DFT results

amorphous In-Ga-Zn oxide (In:Ga:Zn = 1:2:1), O atom (bonded to 2 In, 1 Ga and 1 Zn; 3.77 Å from the defect) at interstitial H (charge +1; as a hydroxyl; nearest metals In at 2.7 Å, Ga at 2.9 Å, In at 2.9 Å, Ga at 3.2 Å and Ga at 3.3 Å) by r2SCAN (remark: such values missed their lab check; a learned potential made the glass; includes a lasting rearrangement of the glass) -> quadrupole coupling C_Q of ¹⁷O -0.76 MHz, field-gradient asymmetry η 0.74
amorphous InGaZnO4, O atom (bonded to 1 In, 1 Ga and 1 Zn; 3.40 Å from the defect) at an O vacancy holding one H (charge +1; as H on metal; the missing O was bonded to 1 In, 2 Ga and 1 Zn; nearest metals Zn at 2.0 Å, Ga at 2.2 Å, In at 2.3 Å, Zn at 3.3 Å and Ga at 3.4 Å) by HSE06 on r2SCAN geometries (remark: such values missed their lab check; a learned potential made the glass; includes a lasting rearrangement of the glass; the sign means little, as η is near 1) -> quadrupole coupling C_Q of ¹⁷O 4.35 MHz
amorphous indium zinc oxide with an atomic In:Zn ratio of 1:3, O atom (of a hydroxyl; neighbours Zn at 1.98 Å (which has 3 O), In at 2.18 Å (5 O), Zn at 2.21 Å (5 O); H at 1.012 Å; 1.01 Å from the defect) at an O vacancy holding two H (charge +2; as one H on metal and a hydroxyl; the missing O was bonded to 1 In and 3 Zn; nearest metals Zn at 1.9 Å, Zn at 1.9 Å, In at 2.4 Å, Zn at 2.5 Å and Zn at 3.0 Å) by LAK on r2SCAN geometries (remark: such values missed their lab check; a learned potential made the glass) -> quadrupole coupling C_Q of ¹⁷O -4.33 MHz, field-gradient asymmetry η 0.50
a-InGaZnO (In:Ga:Zn = 5:1:6), O atom (bonded to 1 In, 1 Ga and 1 Zn; 3.23 Å from the defect) at interstitial H (charge -1; as H on metal; nearest metals Ga at 1.6 Å, Ga at 2.4 Å, Zn at 2.4 Å, Zn at 2.9 Å and In at 3.2 Å) by r2SCAN (remark: such values missed their lab check; a learned potential made the glass; usually not the lowest form at this charge) -> quadrupole coupling C_Q of ¹⁷O 5.00 MHz, field-gradient asymmetry η 0.14